Simulation summary

1. β-Ga2O3 (space group C2/m), Ge on Ga's site next to interstitial H, charge 0, on the Ga site with 4 O at 1.84 to 1.87 Å, atom: O with 3 Ga at 1.85 to 1.95 Å, 2.3 Å from the defect: DFT-r2SCAN ground-state Bader charge of O -1.29 e, defect-induced change in the Bader charge on oxygen 0.01 e
2. α-cristobalite SiO2(101) with 4.9 single silanols per nm², surface O atom (bonded to Si, and to In of the adsorbate; accepting an H bond from O; 0.4 Å below the adsorbate-free surface's top heavy atom) beside the adsorbed product of the step O-InEt2* + O3 → O-InEt(OOOEt)* (earlier: InEt3 binds at O-H and loses Et as C2H6), coverage 0.61 per nm²: r2SCAN on r2SCAN+rVV10 geometries (remark: the product may have lower forms) ground-state Bader charge of O -1.50 e, Bader charge on O in the core-hole state, including the charge of the hole -0.86 e
3. fluorinated wurtzite ZnO(10-10), with 11.9 F per nm², O atom (bonded to H and C; donating an H bond to O) of intact adsorbed acetic acid, coverage 0.75 per nm²: r2SCAN on r2SCAN+rVV10 geometries (remark: the surface is metastable, as it has a lower form) ground-state Bader charge of O -1.23 e, Bader charge on O in the core-hole state, including the charge of the hole -0.71 e, number of electrons gained by the adsorbate on core-hole formation from Bader analysis, which overestimates the charge transfer 0.21
4. clean Si(111) 2×2, adatom/rest-atom reconstructed, O atom (in CO; bonded to C) of reacted CO (inserted into a surface Si-Si bond), coverage 0.65 per nm²: r2SCAN on r2SCAN+rVV10 geometries (remark: the real surface's full reconstruction is left out; other products may be lower) ground-state Bader charge of O -1.10 e